We ran r2SCAN meta-GGA on an O atom (bonded to 1 In and 2 Ga; 3.48 Å from the defect) at an O vacancy holding one H (charge +1; as H on metal; the missing O was bonded to 1 In and 2 Ga; nearest metals Ga at 2.0 Å, In at 2.1 Å, Ga at 2.2 Å, Ga at 3.1 Å and In at 3.6 Å) in amorphous phase of In-Ga-Zn-O with 1:4:1 cation stoichiometry (remark: not checked against measurements; a learned potential made the glass; without the cell's charged background, about 0.2 eV higher per unit of positive charge; with the core hole its sign may differ) and found that its initial-state O 1s binding-energy shift (relative to its element's mean in the defect-free film) is -0.20 eV and its initial-state O 1s binding-energy shift (relative to the same atom without the defect) is -0.06 eV.

When an O atom (bonded to 3 In; to 4 In without the defect; 3.04 Å from the defect) at an O vacancy holding one H (charge +1; as H on metal; the missing O was bonded to 3 In and 1 Ga; nearest metals Ga at 1.9 Å, In at 2.3 Å, In at 2.5 Å, In at 2.8 Å and In at 3.5 Å) in amorphous phase of In-Ga-Zn-O with 10:1:1 cation stoichiometry is calculated with r2SCAN meta-GGA (remark: not checked against measurements; a learned potential made the glass; without the cell's charged background, about 0.2 eV higher per unit of positive charge; with the core hole its sign may differ), the initial-state O 1s binding-energy shift (relative to its element's mean in the defect-free film) is 0.13 eV and the initial-state O 1s binding-energy shift (relative to the same atom without the defect) is 0.06 eV.

When an O atom (bonded to 3 In and 1 Ga; 3.03 Å from the defect) at an O vacancy holding two H (charge 0; as two H on metals; the missing O was bonded to 2 In and 2 Ga; nearest metals Ga at 2.0 Å, Ga at 2.0 Å, In at 2.6 Å, In at 2.6 Å and Ga at 3.5 Å) in amorphous In-Ga-O with In:Ga = 2:1 is calculated with r2SCAN meta-GGA (remark: not checked against measurements; a learned potential made the glass; with the core hole its sign may differ), the initial-state O 1s binding-energy shift (relative to its element's mean in the defect-free film) is 0.11 eV and the initial-state O 1s binding-energy shift (relative to the same atom without the defect) is -0.04 eV.

We ran r2SCAN meta-GGA on an O atom (bonded to 2 In, 1 Ga and 1 Zn; to 2 In and 1 Ga without the defect; 3.45 Å from the defect) at an O vacancy holding two H (charge 0; as two H on metals; the missing O was bonded to 2 In, 1 Ga and 1 Zn; nearest metals Zn at 1.7 Å, Ga at 2.0 Å, In at 2.8 Å, In at 2.8 Å and In at 3.2 Å) in amorphous phase of In-Ga-Zn-O with 3:2:1 cation stoichiometry (remark: not checked against measurements; a learned potential made the glass; includes a lasting rearrangement of the glass; with the core hole its sign may differ) and found that its initial-state O 1s binding-energy shift (relative to its element's mean in the defect-free film) is 0.43 eV and its initial-state O 1s binding-energy shift (relative to the same atom without the defect) is 0.07 eV.

We ran r2SCAN meta-GGA on an O atom (bonded to 2 In and 2 Zn; 2.90 Å from the defect) at an O vacancy holding two H (charge 0; as two H on metals; the missing O was bonded to 2 In and 2 Zn; nearest metals Zn at 2.1 Å, In at 2.3 Å, In at 2.5 Å, In at 3.0 Å and Zn at 3.3 Å) in amorphous In-Zn-O with In:Zn = 2:1 (remark: not checked against measurements; a learned potential made the glass; includes a lasting rearrangement of the glass; with the core hole its sign may differ) and found that its initial-state O 1s binding-energy shift (relative to its element's mean in the defect-free film) is -0.08 eV and its initial-state O 1s binding-energy shift (relative to the same atom without the defect) is 0.00 eV.

When an O atom (neighbours Ga at 1.90 Å (which has 4 O), Ga at 1.98 Å (4 O), Ga at 2.01 Å (4 O); 1.87 Å from the defect) at an O vacancy (charge +2; the missing O was bonded to 3 Ga; nearest metals Ga at 1.8 Å, Ga at 1.9 Å, Ga at 3.3 Å, Ga at 3.5 Å and Ga at 3.6 Å) in amorphous In-Ga-O with In:Ga = 1:5 is calculated with r2SCAN meta-GGA (remark: not checked against measurements; a learned potential made the glass; includes a lasting rearrangement of the glass; without the cell's charged background, about 0.2 eV higher per unit of positive charge; with the core hole its sign may differ), the initial-state O 1s binding-energy shift (relative to its element's mean in the defect-free film) is 1.08 eV and the initial-state O 1s binding-energy shift (relative to the same atom without the defect) is 1.28 eV.

We ran r2SCAN meta-GGA on an O atom (bonded to 1 In and 3 Zn; 3.98 Å from the defect) at an O vacancy holding two H (charge +2; as one H on metal and a hydroxyl; the missing O was bonded to 2 Ga and 1 Zn; nearest metals Ga at 1.8 Å, Ga at 1.9 Å, Zn at 2.6 Å, Zn at 3.2 Å and Ga at 3.4 Å) in amorphous phase of In-Ga-Zn-O with 1:3:6 cation stoichiometry (remark: not checked against measurements; a learned potential made the glass; without the cell's charged background, about 0.2 eV higher per unit of positive charge; with the core hole its sign may differ) and found that its initial-state O 1s binding-energy shift (relative to its element's mean in the defect-free film) is -0.09 eV and its initial-state O 1s binding-energy shift (relative to the same atom without the defect) is 0.23 eV.

When an O atom (bonded to 1 In, 1 Ga and 2 Zn; 2.88 Å from the defect) at an O vacancy holding one H (charge -1; as H on metal; the missing O was bonded to 1 In, 2 Ga and 1 Zn; nearest metals Zn at 1.9 Å, Ga at 1.9 Å, In at 2.5 Å, Ga at 2.9 Å and Ga at 3.1 Å) in amorphous InGaZnO$_4$ (a-InGaZnO$_4$) is calculated with r2SCAN meta-GGA (remark: not checked against measurements; a learned potential made the glass; it may ionize in a larger cell; metals trap two of the electrons, and in HSE06 such forms are almost never as stable as charge +1; includes a lasting rearrangement of the glass; without the cell's charged background, about 0.2 eV higher per unit of positive charge; with the core hole its sign may differ), the initial-state O 1s binding-energy shift (relative to its element's mean in the defect-free film) is 0.80 eV and the initial-state O 1s binding-energy shift (relative to the same atom without the defect) is 0.21 eV.

When an O atom (bonded to 2 Ga and 1 Zn; 3.56 Å from the defect) at interstitial H (charge +1; as a hydroxyl; nearest metals Zn at 2.2 Å, Ga at 2.3 Å, Zn at 2.4 Å, Zn at 2.6 Å and Ga at 2.6 Å) in amorphous Ga-Zn-O with Ga:Zn = 1:1 is calculated with r2SCAN meta-GGA (remark: not checked against measurements; a learned potential made the glass; without the cell's charged background, about 0.2 eV higher per unit of positive charge; with the core hole its sign may differ), the initial-state O 1s binding-energy shift (relative to its element's mean in the defect-free film) is 0.04 eV and the initial-state O 1s binding-energy shift (relative to the same atom without the defect) is 0.11 eV.

When an O atom (neighbours Ga at 1.91 Å (which has 5 O), Ga at 1.96 Å (5 O), Ga at 1.99 Å (5 O); 2.78 Å from the defect) at interstitial H (charge -1; as H on metal; nearest metals Ga at 1.5 Å, Ga at 2.5 Å, Ga at 2.8 Å, Ga at 3.0 Å and Ga at 3.2 Å) in amorphous Ga$_2$O$_3$ (a-Ga$_2$O$_3$) is calculated with r2SCAN meta-GGA (remark: not checked against measurements; a learned potential made the glass; usually not the lowest form at this charge; includes a lasting rearrangement of the glass; without the cell's charged background, about 0.2 eV higher per unit of positive charge; with the core hole its sign may differ), the initial-state O 1s binding-energy shift (relative to its element's mean in the defect-free film) is -0.73 eV and the initial-state O 1s binding-energy shift (relative to the same atom without the defect) is -0.89 eV.

We ran r2SCAN meta-GGA on an O atom (bonded to 1 Ga and 3 Zn; 3.11 Å from the defect) at an O vacancy holding one H (charge +1; as H on metal; the missing O was bonded to 1 Ga and 3 Zn; nearest metals Zn at 1.7 Å, Zn at 2.1 Å, Zn at 2.2 Å, Ga at 3.0 Å and Zn at 3.4 Å) in amorphous Ga-Zn-O with Ga:Zn = 1:5 (remark: not checked against measurements; a learned potential made the glass; without the cell's charged background, about 0.2 eV higher per unit of positive charge; with the core hole its sign may differ) and found that its initial-state O 1s binding-energy shift (relative to its element's mean in the defect-free film) is 0.39 eV and its initial-state O 1s binding-energy shift (relative to the same atom without the defect) is -0.25 eV.

We ran r2SCAN meta-GGA on an O atom (bonded to 2 In and 1 Ga; 3.43 Å from the defect) at an O vacancy holding one H (charge -1; as H on metal; the missing O was bonded to 1 In and 3 Zn; nearest metals Zn at 1.7 Å, Zn at 1.9 Å, In at 2.0 Å, Zn at 2.1 Å and Zn at 3.3 Å) in amorphous phase of In-Ga-Zn-O with 3:1:2 cation stoichiometry (remark: not checked against measurements; a learned potential made the glass; it may ionize in a larger cell; metals trap two of the electrons, and in HSE06 such forms are almost never as stable as charge +1; without the cell's charged background, about 0.2 eV higher per unit of positive charge; with the core hole its sign may differ) and found that its initial-state O 1s binding-energy shift (relative to its element's mean in the defect-free film) is 0.01 eV and its initial-state O 1s binding-energy shift (relative to the same atom without the defect) is -0.04 eV.

When an O atom (bonded to 1 In, 1 Ga and 2 Zn; to 1 In, 1 Ga and 1 Zn without the defect; 2.77 Å from the defect) at an O vacancy with one H 2.1 Å away (charge -1; as H on metal; the missing O was bonded to 2 Ga and 1 Zn; the metals nearest to the vacant site are Ga at 1.4 Å, Ga at 1.4 Å, Zn at 2.1 Å, In at 3.1 Å and Zn at 3.1 Å) in amorphous phase of In-Ga-Zn-O with 1:1:2 cation stoichiometry is calculated with r2SCAN meta-GGA (remark: not checked against measurements; a learned potential made the glass; metals trap two of the electrons, and in HSE06 such forms are almost never as stable as charge +1; without the cell's charged background, about 0.2 eV higher per unit of positive charge; with the core hole its sign may differ), the initial-state O 1s binding-energy shift (relative to its element's mean in the defect-free film) is -0.12 eV and the initial-state O 1s binding-energy shift (relative to the same atom without the defect) is 0.07 eV.

When an O atom (bonded to 1 In and 3 Ga; to 1 In and 2 Ga without the defect; 2.99 Å from the defect) at an O vacancy holding two H (charge 0; as two H on metals; the missing O was bonded to 2 In and 1 Ga; nearest metals Ga at 1.7 Å, In at 2.2 Å, In at 2.2 Å, In at 3.6 Å and Ga at 3.7 Å) in amorphous In-Ga-O with In:Ga = 1:1 is calculated with r2SCAN meta-GGA (remark: not checked against measurements; a learned potential made the glass; with the core hole its sign may differ), the initial-state O 1s binding-energy shift (relative to its element's mean in the defect-free film) is -0.07 eV and the initial-state O 1s binding-energy shift (relative to the same atom without the defect) is 0.10 eV.

When an O atom (bonded to 1 In, 1 Ga and 1 Zn; 3.61 Å from the defect) at an O vacancy (charge +2; the missing O was bonded to 3 Ga and 1 Zn; nearest metals Ga at 2.1 Å, Ga at 2.3 Å, Ga at 2.3 Å, Zn at 2.4 Å and Ga at 3.0 Å) in amorphous In-Ga-Zn oxide (In:Ga:Zn = 1:3:2) is calculated with r2SCAN meta-GGA (remark: not checked against measurements; a learned potential made the glass; without the cell's charged background, about 0.2 eV higher per unit of positive charge; with the core hole its sign may differ), the initial-state O 1s binding-energy shift (relative to its element's mean in the defect-free film) is -0.16 eV and the initial-state O 1s binding-energy shift (relative to the same atom without the defect) is 0.41 eV.

We ran r2SCAN meta-GGA on an O atom (bonded to 3 In and 1 Ga; 3.31 Å from the defect) at an O vacancy with one H 2.1 Å away (charge -1; as H on metal; the missing O was bonded to 2 Ga and 1 Zn; the metals nearest to the vacant site are Ga at 1.6 Å, Zn at 1.9 Å, Ga at 1.9 Å, Ga at 2.7 Å and Zn at 3.4 Å) in amorphous phase of In-Ga-Zn-O with 2:1:1 cation stoichiometry (remark: not checked against measurements; a learned potential made the glass; it may ionize in a larger cell; metals trap two of the electrons, and in HSE06 such forms are almost never as stable as charge +1; without the cell's charged background, about 0.2 eV higher per unit of positive charge; with the core hole its sign may differ) and found that its initial-state O 1s binding-energy shift (relative to its element's mean in the defect-free film) is 0.41 eV and its initial-state O 1s binding-energy shift (relative to the same atom without the defect) is -0.02 eV.

When an O atom (bonded to 2 In, 1 Ga and 2 Zn; 3.61 Å from the defect) at interstitial H (charge +1; as a hydroxyl; nearest metals In at 2.4 Å, Zn at 2.5 Å, Zn at 2.6 Å, In at 2.6 Å and In at 2.6 Å) in amorphous phase of In-Ga-Zn-O with 3:1:1 cation stoichiometry is calculated with r2SCAN meta-GGA (remark: not checked against measurements; a learned potential made the glass; without the cell's charged background, about 0.2 eV higher per unit of positive charge; with the core hole its sign may differ), the initial-state O 1s binding-energy shift (relative to its element's mean in the defect-free film) is -0.08 eV and the initial-state O 1s binding-energy shift (relative to the same atom without the defect) is 0.12 eV.

When an O atom (bonded to 3 In and 1 Zn; 3.94 Å from the defect) at an O vacancy with one H 2.4 Å away (charge -1; as H on metal; the missing O was bonded to 1 In and 2 Zn; the metals nearest to the vacant site are Zn at 1.5 Å, Zn at 1.6 Å, In at 2.4 Å, Zn at 2.8 Å and Zn at 2.9 Å) in amorphous phase of In-Ga-Zn-O with 5:1:6 cation stoichiometry is calculated with r2SCAN meta-GGA (remark: not checked against measurements; a learned potential made the glass; it may ionize in a larger cell; metals trap two of the electrons, and in HSE06 such forms are almost never as stable as charge +1; without the cell's charged background, about 0.2 eV higher per unit of positive charge; with the core hole its sign may differ), the initial-state O 1s binding-energy shift (relative to its element's mean in the defect-free film) is 0.07 eV and the initial-state O 1s binding-energy shift (relative to the same atom without the defect) is 0.11 eV.

When an O atom (bonded to 3 In; 2.88 Å from the defect) at an O vacancy holding two H (charge 0; as two H on metals; the missing O was bonded to 3 In; nearest metals In at 1.8 Å, In at 2.3 Å, In at 2.4 Å, In at 3.1 Å and In at 3.3 Å) in amorphous In-Zn-O with In:Zn = 5:1 is calculated with r2SCAN meta-GGA (remark: not checked against measurements; a learned potential made the glass; with the core hole its sign may differ), the initial-state O 1s binding-energy shift (relative to its element's mean in the defect-free film) is -0.16 eV and the initial-state O 1s binding-energy shift (relative to the same atom without the defect) is -0.03 eV.

When an O atom (bonded to 1 In and 3 Zn; 3.42 Å from the defect) at an O vacancy with two H 4.1 and 4.2 Å away (charge 0; as two H on metals; the missing O was bonded to 4 In; the metals nearest to the vacant site are In at 2.3 Å, In at 2.6 Å, In at 2.6 Å, In at 2.8 Å and Zn at 3.0 Å) in amorphous In-Zn-O with In:Zn = 1:2 is calculated with r2SCAN meta-GGA (remark: not checked against measurements; a learned potential made the glass; with the core hole its sign may differ), the initial-state O 1s binding-energy shift (relative to its element's mean in the defect-free film) is -0.08 eV and the initial-state O 1s binding-energy shift (relative to the same atom without the defect) is -0.01 eV.

We ran r2SCAN meta-GGA on an O atom (bonded to 2 Ga; 2.38 Å from the defect) at interstitial H (charge -1; as a hydroxyl; nearest metals Zn at 2.5 Å, Ga at 2.5 Å, Zn at 2.6 Å, Ga at 2.8 Å and Ga at 3.0 Å) in amorphous Ga-Zn-O with Ga:Zn = 5:1 (remark: not checked against measurements; a learned potential made the glass; metals trap two of the electrons; without the cell's charged background, about 0.2 eV higher per unit of positive charge; with the core hole its sign may differ) and found that its initial-state O 1s binding-energy shift (relative to its element's mean in the defect-free film) is -1.02 eV and its initial-state O 1s binding-energy shift (relative to the same atom without the defect) is 0.06 eV.

When an O atom (bonded to 2 In and 1 Ga; 3.89 Å from the defect) at an O vacancy (charge +2; the missing O was bonded to 4 In; nearest metals In at 2.0 Å, In at 2.3 Å, In at 2.3 Å, In at 2.4 Å and Ga at 3.8 Å) in amorphous phase of In-Ga-Zn-O with 2:3:1 cation stoichiometry is calculated with r2SCAN meta-GGA (remark: not checked against measurements; a learned potential made the glass; includes a lasting rearrangement of the glass; without the cell's charged background, about 0.2 eV higher per unit of positive charge; with the core hole its sign may differ), the initial-state O 1s binding-energy shift (relative to its element's mean in the defect-free film) is 0.01 eV and the initial-state O 1s binding-energy shift (relative to the same atom without the defect) is 0.19 eV.

When an O atom (bonded to 2 In and 1 Ga; 3.83 Å from the defect) at interstitial H (charge -1; as a hydroxyl; nearest metals Ga at 2.3 Å, Ga at 2.3 Å, Zn at 2.8 Å, Zn at 3.0 Å and In at 3.0 Å) in amorphous phase of In-Ga-Zn-O with 1:2:1 cation stoichiometry is calculated with r2SCAN meta-GGA (remark: not checked against measurements; a learned potential made the glass; metals trap two of the electrons, and in HSE06 such forms are almost never as stable as charge +1; includes a lasting rearrangement of the glass; without the cell's charged background, about 0.2 eV higher per unit of positive charge; with the core hole its sign may differ), the initial-state O 1s binding-energy shift (relative to its element's mean in the defect-free film) is 0.27 eV and the initial-state O 1s binding-energy shift (relative to the same atom without the defect) is 0.07 eV.

We ran r2SCAN meta-GGA on an O atom (bonded to 1 Ga and 3 Zn; 3.01 Å from the defect) at interstitial H (charge +1; as a hydroxyl; nearest metals Zn at 2.3 Å, Ga at 2.5 Å, Zn at 2.5 Å, In at 2.7 Å and Ga at 2.9 Å) in amorphous phase of In-Ga-Zn-O with 2:1:2 cation stoichiometry (remark: not checked against measurements; a learned potential made the glass; without the cell's charged background, about 0.2 eV higher per unit of positive charge; with the core hole its sign may differ) and found that its initial-state O 1s binding-energy shift (relative to its element's mean in the defect-free film) is 0.16 eV and its initial-state O 1s binding-energy shift (relative to the same atom without the defect) is 0.11 eV.

We ran r2SCAN meta-GGA on an O atom (bonded to 1 In and 2 Zn; to 2 In and 2 Zn without the defect; 1.58 Å from the defect) at interstitial H (charge +1; as a hydroxyl; nearest metals Zn at 2.3 Å, Zn at 2.4 Å, In at 2.5 Å, In at 2.7 Å and Zn at 2.9 Å) in amorphous In-Zn oxide (In:Zn = 1:5) (remark: not checked against measurements; a learned potential made the glass; without the cell's charged background, about 0.2 eV higher per unit of positive charge; with the core hole its sign may differ) and found that its initial-state O 1s binding-energy shift (relative to its element's mean in the defect-free film) is -0.04 eV and its initial-state O 1s binding-energy shift (relative to the same atom without the defect) is 0.13 eV.

We ran r2SCAN meta-GGA on an O atom (bonded to 2 Ga and 1 Zn; 2.60 Å from the defect) at an O vacancy holding one H (charge -1; as H on metal; the missing O was bonded to 3 Ga; nearest metals Ga at 1.2 Å, Ga at 1.8 Å, Ga at 2.8 Å, Ga at 2.9 Å and Zn at 3.5 Å) in amorphous Ga-Zn-O with Ga:Zn = 2:1 (remark: not checked against measurements; a learned potential made the glass; metals trap two of the electrons; without the cell's charged background, about 0.2 eV higher per unit of positive charge; with the core hole its sign may differ) and found that its initial-state O 1s binding-energy shift (relative to its element's mean in the defect-free film) is 0.16 eV and its initial-state O 1s binding-energy shift (relative to the same atom without the defect) is 0.18 eV.

We ran r2SCAN meta-GGA on an O atom (bonded to 2 Ga and 1 Zn; 3.10 Å from the defect) at an O vacancy with one H 3.9 Å away (charge -1; as H on metal; the missing O was bonded to 4 Zn; the metals nearest to the vacant site are Zn at 1.6 Å, Zn at 1.8 Å, Zn at 1.9 Å, Zn at 2.1 Å and Zn at 2.9 Å) in amorphous Ga-Zn-O with Ga:Zn = 1:2 (remark: not checked against measurements; a learned potential made the glass; it may ionize in a larger cell; metals trap two of the electrons, and in HSE06 such forms are almost never as stable as charge +1; without the cell's charged background, about 0.2 eV higher per unit of positive charge; with the core hole its sign may differ) and found that its initial-state O 1s binding-energy shift (relative to its element's mean in the defect-free film) is -0.43 eV and its initial-state O 1s binding-energy shift (relative to the same atom without the defect) is 0.00 eV.

When an O atom (bonded to 1 In and 3 Zn; 3.49 Å from the defect) at an O vacancy (charge 0; the missing O was bonded to 2 In and 1 Zn; nearest metals In at 2.0 Å, In at 2.1 Å, Zn at 2.6 Å, Zn at 2.8 Å and Zn at 3.4 Å) in amorphous In-Zn-O with In:Zn = 1:3 is calculated with r2SCAN meta-GGA (remark: not checked against measurements; a learned potential made the glass; it may ionize in a larger cell; with the core hole its sign may differ), the initial-state O 1s binding-energy shift (relative to its element's mean in the defect-free film) is 0.27 eV and the initial-state O 1s binding-energy shift (relative to the same atom without the defect) is 0.00 eV.

When an O atom (bonded to 3 In and 1 Ga; 3.31 Å from the defect) at interstitial H (charge -1; as a hydroxyl; nearest metals In at 2.6 Å, Ga at 2.7 Å, In at 2.8 Å, Ga at 2.8 Å and In at 2.8 Å) in amorphous phase of In-Ga-Zn-O with 2:2:1 cation stoichiometry is calculated with r2SCAN meta-GGA (remark: not checked against measurements; a learned potential made the glass; metals trap two of the electrons, and in HSE06 such forms are almost never as stable as charge +1; includes a lasting rearrangement of the glass; without the cell's charged background, about 0.2 eV higher per unit of positive charge; with the core hole its sign may differ), the initial-state O 1s binding-energy shift (relative to its element's mean in the defect-free film) is 0.40 eV and the initial-state O 1s binding-energy shift (relative to the same atom without the defect) is 0.12 eV.

When an O atom (bonded to 3 In; 3.33 Å from the defect) at interstitial H (charge -1; as H on metal; nearest metals In at 1.8 Å, In at 2.1 Å, In at 2.8 Å, In at 2.9 Å and In at 3.5 Å) in amorphous In-Ga-O with In:Ga = 3:1 is calculated with r2SCAN meta-GGA (remark: not checked against measurements; a learned potential made the glass; usually not the lowest form at this charge; without the cell's charged background, about 0.2 eV higher per unit of positive charge; with the core hole its sign may differ), the initial-state O 1s binding-energy shift (relative to its element's mean in the defect-free film) is -0.09 eV and the initial-state O 1s binding-energy shift (relative to the same atom without the defect) is 0.09 eV.

When an O atom (bonded to 1 In and 3 Zn; 3.59 Å from the defect) at interstitial H (charge +1; as a hydroxyl; nearest metals Zn at 2.5 Å, Zn at 2.5 Å, In at 2.7 Å, In at 3.0 Å and In at 3.0 Å) in amorphous In-Zn-O with In:Zn = 1:1 is calculated with r2SCAN meta-GGA (remark: not checked against measurements; a learned potential made the glass; without the cell's charged background, about 0.2 eV higher per unit of positive charge; with the core hole its sign may differ), the initial-state O 1s binding-energy shift (relative to its element's mean in the defect-free film) is 0.04 eV and the initial-state O 1s binding-energy shift (relative to the same atom without the defect) is 0.06 eV.

When an O atom (bonded to 1 In and 2 Ga; 3.92 Å from the defect) at an O vacancy (charge +2; the missing O was bonded to 3 Ga; nearest metals Ga at 1.9 Å, Ga at 2.1 Å, Ga at 2.4 Å, Ga at 3.1 Å and In at 3.3 Å) in amorphous In-Ga-O with In:Ga = 1:2 is calculated with r2SCAN meta-GGA (remark: not checked against measurements; a learned potential made the glass; without the cell's charged background, about 0.2 eV higher per unit of positive charge; with the core hole its sign may differ), the initial-state O 1s binding-energy shift (relative to its element's mean in the defect-free film) is 0.46 eV and the initial-state O 1s binding-energy shift (relative to the same atom without the defect) is 0.66 eV.